ReCoSi (P-62m) was studied in r2SCAN meta-GGA, where its a-axis lattice constant equals 5.773 Å, its length of lattice vector c equals 3.747 Å, its mass per unit volume equals 12.59 g/cm^3, its avg. NN distance r_NN equals 2.295 Å and its average distance d_avg from Re to the 15 nearest atoms equals 2.750 Å.
Within HSE06 hybrid DFT, a (001) slab of cadmium selenide (P4_2/mnm) (8.6 Å film) is found to have a CBM depth below vacuum of 4.0 eV. When CdSe (wurtzite, P63mc) is measured, the electron affinity is 4.95 eV (300 K).
A neutral Mg vacancy (site 2 of 2) in Mg2SnSiN4 (P21) (32-atom cell, from the pure elements) was studied in r2SCAN meta-GGA, where its formation energy equals 6.8 eV.
A neutral Ga-on-La antisite (Ga_La) in La2Au4Ga3Sb (P-4m2) (30-atom cell, from the pure elements) was studied in HSE06 hybrid DFT (remark: doubtful: it includes the strain energy of another functional's geometry), where its formation energy equals 3.9 eV.
Within SCAN, a neutral Br-on-I antisite in AcBr2I (Cmcm) (24-atom cell, from the pure elements) (remark: doubtful: it includes the strain energy of another functional's geometry) is found to have a formation energy of -0.6 eV.
CsNaMgO2 (C2/c) was studied in DFT-LDA (remark: doubtful), where its hole conductivity effective mass (directional harmonic mean) equals 3.397 m_e.
A (100) slab of BaSiTe3 (P-1) (16.9 Å film) was studied in PBEsol+D3(BJ), where its ionization energy equals 4.6 eV.
Mo substituting for Ti in TiNb6Ga (Amm2) (1 in 4) was studied in DFT (PBEsol), where its density of states within about 0.4 eV of the Fermi energy equals 0.990 states/eV per atom.
Within PET-MAD-S 1.6 (machine-learned potential), CaMg4Au2 (P42/mnm) is found to have a lowest optical phonon frequency at Γ (imaginary shown as negative) of 39.50 1/cm.
The neutral Na vacancy (V_Na) (site 1 of 2) in NaPd3Si2 (Imm2) (36-atom cell, from the pure elements) was studied in DFT (PBEsol), where its formation energy equals 1.7 eV.
A (100) slab of Zr8Cu (I4/mmm) (18.9 Å film) was studied in r2SCAN meta-GGA, where its surface energy equals 1.8 J/m2.
Within HSE06 hybrid DFT, La3YNi4O10 (Pm) is found to have an average distance d_avg from La to the 8 nearest atoms of 2.517 Å and an average distance d_avg from Y to the 8 nearest atoms of 2.453 Å.